Computed values

r2SCAN+rVV10 gives RaAc2Te3S3 (C2/m) a least plasma energy over polarisations of 0.12 eV, a share of sunlight that a flat surface absorbs of 42 %, a plasmonic quality −ε1/ε2 at 1064 nm of 6.57, a reflectance at 1064 nm of 71 %, a transmittance of daylight through a film 10 nm thick of 89 % and a contrast of the reflectance between polarisations at 1064 nm of 74 points.

GGA-PBEsol predicts that SrSb₂ (Fd3̄m) (wavelength: 532, thickness: 10) has a least plasma energy over polarisations of 7.12 eV, a reflectance at 532 nm of 67 %, a plasmonic quality −ε1/ε2 at 532 nm of 1.05, a lightness L* of 87, a redness a* of 0.00 and a yellowness b* of 15.

r²SCAN predicts that YCuGe₂ (Cmcm) (wavelength: 633, thickness: 10) has a least plasma energy over polarisations of 2.58 eV, a reflectance at 633 nm of 60 %, a plasmonic quality −ε1/ε2 at 633 nm of 0.18, a lightness L* of 81, a redness a* of 0.00 and a yellowness b* of 5.

r²SCAN predicts that SrYS2 (R-3m) has a least plasma energy over polarisations of 1.38 eV, a share of sunlight that a flat surface absorbs of 50 %, a plasmonic quality −ε1/ε2 at 633 nm of 1.38, a reflectance at 633 nm of 60 %, a transmittance of daylight through a film 10 nm thick of 85 % and a contrast of the reflectance between polarisations at 633 nm of 12 points.